First-principles data

With DFT-r2SCAN, we obtain for a free-standing (110) slab, 1.17 nm thick, of Nb (Im-3m) (5 atomic layers thick, top surface covered by an ordered fluorine overlayer at 6.4 atoms nm⁻²) (remark: this method missed its lab check on elements' work functions) a work function Φ averaged over both faces of 4.53 eV.

With RPBE//r2SCAN+rVV10, we obtain for initially bare Co(0001), after adsorbing 4.8 Cl per nm² (0.63 nm² cell) (remark: r2SCAN+rVV10 missed its lab check on level shifts) a work function (WF) of 4.89 eV and a work function change upon surface modification of 0.07 eV.

With PBEsol on rescaled r2SCAN geometries, we obtain for a free-standing (100) slab, 2.9 nm thick, of Al<sub>2</sub>Au (Fm-3m) (19-layer slab, Al-terminated on both sides) (remark: this method missed its lab check on elements' work functions) a WF of 4.31 eV.

Calculations on a free-standing 0.55 nm thick (001) film of HfSi2 (Cmcm) (3 atomic layers) with RPBE on rescaled r2SCAN geometries (remark: this method missed its lab check on elements' work functions) yield a WF of 4.18 eV.

Calculations on the atomic-F-covered Al/Cu-terminated η2-CuAl(001) surface (axes b < c < a) (cell cross-section 1.23 nm^2) with rev-vdW-DF2 yield a work function at a coverage of 0.8 per nm² of 4.51 eV, a mean Bader charge per adsorbate at 0.8 per nm² of -0.90 e, a work function at a coverage of 2.4 per nm² of 5.34 eV, a mean Bader charge per adsorbate at 2.4 per nm² of -0.90 e, a work function at a coverage of 4.1 per nm² of 6.13 eV and a mean Bader charge per adsorbate at 4.1 per nm² of -0.89 e.

Calculations on a free-standing 0.55 nm thick (001) film of ZrSi2 (Cmcm) (3 atomic layers) with PBEsol on rescaled r2SCAN geometries (remark: this method missed its lab check on elements' work functions) yield a WF of 4.34 eV.

With RPBE on rescaled r2SCAN geometries, we obtain for a free-standing 1.84 nm thick (001) film of PdSi (Pnma) (24 atomic layers, both faces Si-terminated and cut 0.73 Å above the next Pd layer) (remark: this method missed its lab check on elements' work functions) a WF of 4.52 eV.

Calculations on bare W(100) following fluorine adsorption, 1.3 × 10¹⁴ cm⁻² F added (0.80 nm^2 surface supercell) with RPBE//r2SCAN+rVV10 (remark: r2SCAN+rVV10 missed its lab check on level shifts; r2SCAN+rVV10's magnetism here may be an artefact) yield a work function (WF) of 4.37 eV and a work function change upon surface modification of 0.20 eV.

Calculations on a free-standing (101) slab, 1.83 nm thick, of Al<sub>3</sub>Ti (I4/mmm) (D0₂₂ structure, 21 atomic layers, Al-terminated on both faces with the cut 0.87 Å above the next Al layer) with PBEsol on rescaled r2SCAN geometries (remark: this method missed its lab check on elements' work functions) yield a WF of 4.05 eV.

Calculations on an adlayer of N(CH<sub>3</sub>)<sub>2</sub> on aluminum-terminated ZrAl<sub>3</sub>(110) with the D0₂₃ structure (cell cross-section 1.47 nm^2) with rev-vdW-DF2 yield a work function at a coverage of 2.7 per nm² of 3.41 eV, a mean Bader charge per adsorbate at 2.7 per nm² of -0.90 e, a work function at a coverage of 3.4 per nm² of 3.50 eV, a mean Bader charge per adsorbate at 3.4 per nm² of -0.88 e, a work function at a coverage of 4.1 per nm² of 3.58 eV and a mean Bader charge per adsorbate at 4.1 per nm² of -0.86 e.

With RPBE on rescaled r2SCAN geometries, we obtain for a freestanding [110]-oriented nanowire, 1.07 nm in diameter, of NZr (Fm-3m) (24 atoms/cell, cell formula Zr<sub>12</sub>N<sub>12</sub>) (remark: this method missed its lab check on elements' work functions) a WF of 3.53 eV.

Calculations on clean CoSi<sub>2</sub>(111) (Si-Co-Si trilayer at the surface) after uptake of 8.2 S/nm² (1.10 nm^2 surface supercell) with RPBE//r2SCAN+rVV10 (remark: a rebuilt layer, which a real surface needn't reach) yield a work function (WF) of 5.04 eV and a work function change upon surface modification of -0.01 eV.

With r2SCAN+rVV10, we obtain for isolated Zn atom on defective free-standing ML 1T-TiS<sub>2</sub> (one V_S, upper S sublayer) (binding site reached from above, in-plane periodic sheet, 47 atoms per cell excluding the adatom) a φ on the metal-atom side of 5.46 eV.

Calculations on bare Au(111) following chlorine adsorption, 1.1 × 10¹⁴ cm⁻² Cl added (0.87 nm^2 surface supercell) with RPBE//r2SCAN+rVV10 (remark: r2SCAN+rVV10 missed its lab check on level shifts) yield a work function (WF) of 5.17 eV and a work function change upon surface modification of 0.17 eV.

With PBEsol on rescaled r2SCAN geometries, we obtain for a free-standing 0.82 nm diameter [0001] nanowire of Al3Ir (P63/mmc) (27 atoms per repeat, as Al20Ir7) (remark: this method missed its lab check on elements' work functions; partly reconstructed from the ideal cut) a WF of 4.36 eV.

Calculations on a free-standing (100) slab, 0.45 nm thick, of CTa (Fm-3m) (2-atomic-layer-thick film) with RPBE on rescaled r2SCAN geometries (remark: this method missed its lab check on elements' work functions) yield a WF of 3.09 eV.

Calculations on an adlayer of MoCp on Si-terminated Mo5Si3(110) (cell cross-section 1.01 nm^2) with rev-vdW-DF2 (remark: a forced packing, past saturation) yield a work function at a coverage of 5.0 per nm² of 4.36 eV and a mean Bader charge per adsorbate at 5.0 per nm² of 0.10 e.

With rev-vdW-DF2//r2SCAN+rVV10, we obtain for bare Ir(100) following bromine adsorption, 0.9 × 10¹⁴ cm⁻² Br added (1.18 nm^2 surface supercell) (remark: r2SCAN+rVV10 missed its lab check on level shifts) a work function (WF) of 5.48 eV and a work function change upon surface modification of -0.32 eV.

With RPBE on rescaled r2SCAN geometries, we obtain for a freestanding [110]-oriented nanowire, 0.43 nm in diameter, of Mo<sub>3</sub>Si (Pm-3n) (7 atoms/cell, cell formula Mo<sub>5</sub>Si<sub>2</sub>) (remark: this method missed its lab check on elements' work functions; counted from a Fermi level inside its gap) a WF of 3.67 eV.

With RPBE on rescaled r2SCAN geometries, we obtain for a freestanding [110]-oriented nanowire, 0.45 nm in diameter, of AlSc (Pm-3m) (4 atoms/cell, cell formula Al<sub>2</sub>Sc<sub>2</sub>) (remark: this method missed its lab check on elements' work functions; counted from a Fermi level inside its gap) a WF of 3.29 eV.

With DFT-r2SCAN, we obtain for a free-standing (10-11) slab, 1.13 nm thick, of Si<sub>2</sub>Ta (P6<sub>2</sub>22) (29-atomic-layer slab with two Si-terminated surfaces, each cleaved 0.67 Å above the underlying Si layer) (remark: this method missed its lab check on elements' work functions) a WF of 5.17 eV.

With DFT-r2SCAN, we obtain for a free-standing 0.38 nm thick (101) film of W2N (I41/amd) (6 atomic layers, both faces W-terminated and cut 0.94 Å above the next N/W layer) (remark: this method missed its lab check on elements' work functions) a WF of 4.26 eV.

With DFT-r2SCAN, we obtain for a free-standing (10-10) slab, 1.17 nm thick, of Ru (P6<sub>3</sub>/mmc) (10 atomic planes, Ru termination top and bottom with bulk-truncated d<sub>12</sub> = 0.78 Å, ordered Cl adsorption on the top side, coverage 8.7 atoms/nm²) (remark: this method missed its lab check on elements' work functions; magnetic here, unlike the bulk, perhaps spuriously) a work function Φ averaged over both faces of 4.99 eV.

With rev-vdW-DF2, we obtain for an adlayer of Cp on Rh(100) (1.82 nm² cell) a work function at a coverage of 2.2 per nm² of 4.00 eV, a mean Bader charge per adsorbate at 2.2 per nm² of -0.26 e, a work function at a coverage of 2.8 per nm² of 3.84 eV, a mean Bader charge per adsorbate at 2.8 per nm² of -0.29 e, a work function at a coverage of 3.3 per nm² of 3.74 eV and a mean Bader charge per adsorbate at 3.3 per nm² of -0.33 e.

Calculations on a free-standing (110) slab, 0.62 nm thick, of OsSi (Pm-3m) (3-atomic-layer-thick film) with RPBE on rescaled r2SCAN geometries (remark: this method missed its lab check on elements' work functions) yield a WF of 4.89 eV.

Calculations on cubic-phase TaN (100) surface, bare before adsorption, with 5.2 × 10¹⁴ O atoms/cm² adsorbed (0.77 nm^2 surface supercell) with rev-vdW-DF2//r2SCAN+rVV10 (remark: a rebuilt layer, which a real surface needn't reach; the starting surface has a lower form) yield a work function (WF) of 4.71 eV and a work function change upon surface modification of 1.19 eV.

Calculations on an adlayer of iPr-dad on Al-terminated NiAl(100) (1.49 nm² cell, iPr-dad: 1,4-diisopropyl-1,4-diazabutadiene) with rev-vdW-DF2 (remark: a forced packing, past saturation) yield a work function at a coverage of 2.7 per nm² of 3.10 eV and a mean Bader charge per adsorbate at 2.7 per nm² of -1.68 e.

With RPBE on rescaled r2SCAN geometries, we obtain for a free-standing (0001) slab, 0.22 nm thick, of Re (P6<sub>3</sub>/mmc) (number of atomic layers N = 1) (remark: this method missed its lab check on elements' work functions; the relaxation wasn't fully converged) a WF of 5.45 eV.

Calculations on an adlayer of dmap on Al-terminated Ni2Al3(10-11) (1.21 nm² cell, dmap: 1-dimethylamino-2-propoxide) with rev-vdW-DF2 yield a work function at a coverage of 0.8 per nm² of 2.81 eV, a mean Bader charge per adsorbate at 0.8 per nm² of -1.06 e, a work function at a coverage of 1.7 per nm² of 2.18 eV, a mean Bader charge per adsorbate at 1.7 per nm² of -1.09 e, a work function at a coverage of 2.5 per nm² of 2.35 eV and a mean Bader charge per adsorbate at 2.5 per nm² of -1.02 e.

Calculations on a free-standing 0.98 nm diameter [2-1-10] nanowire of Pt2Al3 (P-3m1) (20 atoms per repeat, as Al12Pt8) with RPBE on rescaled r2SCAN geometries (remark: this method missed its lab check on elements' work functions; partly reconstructed from the ideal cut) yield a WF of 4.21 eV.

With PBEsol on rescaled r2SCAN geometries, we obtain for a freestanding [110]-oriented nanowire, 1.21 nm in diameter, of Al<sub>3</sub>Ru<sub>2</sub> (I4/mmm) (37 atoms/cell, cell formula Al<sub>22</sub>Ru<sub>15</sub>) (remark: this method missed its lab check on elements' work functions) a WF of 4.27 eV.

With RPBE on rescaled r2SCAN geometries, we obtain for a free-standing (10-10) slab, 0.44 nm thick, of NTa<sub>2</sub> (P-3m1) (5-atomic-layer slab with two Ta-terminated surfaces, each cleaved 0.89 Å above the underlying Ta layer) (remark: this method missed its lab check on elements' work functions) a WF of 4.36 eV.